| compound | symmetry | case | method | remark | result |
|---|---|---|---|---|---|
| V$_2$PdAgS$_4$ | P$\bar{3}$m1 | neutral Pd-on-Ag antisite (Pd$_{Ag}$), 32-atom simulation cell | DFT-r2SCAN | - | density of states within about 0.4 eV of the Fermi level 0.476 states/eV per atom |
| CuAgB2C8N8 | F-43m | - | SevenNet-l3i5 (machine-learned potential) | - | energy of formation 0.19 eV/atom |
| RhCoAl2 | Fm-3m | Fe substituting for Co, 1 in 8 | AM05 | - | substitution energy 0.23 eV |
| CuAu-ordered CuInS$_2$ | P$\bar{4}$m2 | Ge-on-S substitution (Ge$_{S}$), 1-in-16 replacement | DFT (LDA) | doubtful: it includes the strain energy of another functional's geometry | substitution energy 2.53 eV |